Computed values

triclinic NaCeCu2Cl8 [No. 2] was studied in r2SCAN+U, where its site moments (Ce) equals -0.05 μB and its site moments (Cu) equals 0.37 μB.
orthorhombic ZrTaMo2 [No. 44] was studied in r2SCAN meta-GGA, where its plasma frequency equals 5.53 eV, its rms Fermi velocity equals 5.10 ×10⁵ m/s, its resistivity times mean free path equals 9.03 ×10⁻¹⁶ Ω m², its lowest plasma frequency equals 4.52 eV, its highest plasma frequency equals 6.52 eV and its resistivity times mean free path along best axis equals 6.48 ×10⁻¹⁶ Ω m².
Within r2SCAN+U, triclinic KCrAs2O7 [No. 2] is found to have a field gradient Vzz (Cr) of 1.48 ×10²¹ V/m², a field gradient's asymmetry (Cr) of 0.18, a quadrupole coupling size (Cr) of 5.38 MHz and a highest NQR line (Cr) of 2.70 MHz.
monoclinic C4H14Br4N2Pd [No. 14] was studied in r2SCAN+rVV10 shifted to the HSE06 gap, where its refractive index at 589 nm (nearly perpendicular to the bc plane) equals 2.00, its refractive index at 589 nm (along b) equals 2.93 and its refractive index at 589 nm (at 3° from c) equals 2.98.
Within r2SCAN meta-GGA, tetragonal Ti2MnFePt2Al2 [No. 115] is found to have an energy of formation of -0.73 eV/atom.
tetragonal Lu2OsPd [No. 123] was studied in r2SCAN meta-GGA, where its mean interband ε2 from 800 to 2500 nm equals 34.
monoclinic KY(SeO4)2 [No. 12] was studied in r2SCAN meta-GGA, where its field gradient Vzz (Se) equals -6.11 ×10²¹ V/m² and its field gradient's asymmetry (Se) equals 0.23.
Within r2SCAN+rVV10, tetragonal Cs3Sr2Br5Cl2 [No. 139] is found to have an electrons per atom (filled shells, Cs 5p) of 6.0, a band centre from the valence band top (filled shells, Cs 5p) of -6.60 eV, an electrons per atom (filled shells, Br 4p) of 5.8, a band centre from the valence band top (filled shells, Br 4p) of -0.96 eV, an electrons per atom (filled shells, Cl 3p) of 5.8 and a band centre from the valence band top (filled shells, Cl 3p) of -0.73 eV.
triclinic MnPd4Au7 [No. 2] was studied in r2SCAN meta-GGA, where its elastic constant (C44) equals 35.4 GPa, its elastic constant (C55) equals 32.5 GPa, its elastic constant (C66) equals 42.2 GPa, its elastic constant (C14) equals 0.8 GPa, its elastic constant (C15) equals 14.8 GPa and its elastic constant (C16) equals 1.3 GPa.
Within r2SCAN meta-GGA, Ba2PdAu3In4 [P-4m2] is found to have a nearest neighbours (Au–In) of 2.73 Å, a nearest neighbours (Pd–In) of 2.73 Å and a nearest neighbours (Ba–Pd) of 3.60 Å.
trigonal SnNb6S8 [No. 147] was studied in r2SCAN meta-GGA, where its elastic constant (C15) equals 3.2 GPa.
Within r2SCAN meta-GGA, tetragonal MgRhGa [No. 107] is found to have a plasma frequency of 4.78 eV, a rms Fermi velocity of 5.80 ×10⁵ m/s, a resistivity times mean free path of 13.4 ×10⁻¹⁶ Ω m², a lowest plasma frequency of 4.66 eV, a highest plasma frequency of 5.01 eV and a resistivity times mean free path along best axis of 13.2 ×10⁻¹⁶ Ω m².